Calculated properties

We ran r2SCAN with a full core hole on an O atom (neighbours Ga at 1.87 Å (which has 5 O), Zn at 2.00 Å (4 O), Zn at 2.04 Å (5 O), In at 2.32 Å (6 O)) in a-InGaZnO (In:Ga:Zn = 1:1:4) (pristine, quenched model 1, 1 eV broadening, energies calibrated against the measured ZnO peak) (remark: not checked against measurements; a learned potential made the glass) and found that its O K-edge σ_abs at peak 1 of 4 is 0.82 Mb, its peak absorption cross section at the oxygen K edge (2nd peak out of 4) is 1.00 Mb, its O K-edge XANES peak cross-section (peak 3 of 4) is 0.77 Mb and its O K-edge NEXAFS peak height (absolute cross section, 4th of 4 peaks) is 0.49 Mb. We ran r2SCAN on r2SCAN+rVV10 geometries on the reaction Si-Si + NH3 → Si-NH2 + H-Si of one molecule with one Si-Si bond in amorphous hydrogenated silicon carbide (a-SiC:H) containing 42 at.% hydrogen (Si40C44H60 model) (for cleavage of one typical 2.21 Å bond between the Si under attack (bound to 1 H, 2 C, 1 Si) and the departing Si (bound to 3 C, 1 Si, at 88°, 100° and 115° to that bond)) (remark: barely checked against measurements; the glass is a bond-switching model; other bonds change too; probably about 0.2 eV too low, to judge by coupled cluster on molecules; the attacked bond doesn't fully break) and found that its saddle-point energy (isolated molecule + pristine glass taken as zero) is 3.15 eV and its activation barrier ΔE‡ referenced to the molecule's most stable precursor state at the bond is 2.97 eV. When Ge in place of one Si atom in the top plane of the Si-terminated MnP-type RhSi(011) surface (lattice constants ordered b < a < c) is calculated with rev-vdW-DF2 (remark: this method missed its lab check on pure metals), the formation energy of substitutional Ge on the Si site (referenced to the elemental solids) is 0.16 eV and the segregation energy E_seg with respect to the same type of site at a depth of 4.2 Å (negative if this site is favoured) is -0.47 eV. We ran hybrid DFT (HSE06) on a Si atom (bonded to 4 O at 1.59 to 1.64 Å; 5.4 Å into the amorphous SiO2 from the interface) in a stack of SiO2 on (111)-oriented Si (remark: one small model of the interface) and found that its ground-state Si partial charge from intrinsic atomic orbitals is 1.85 e.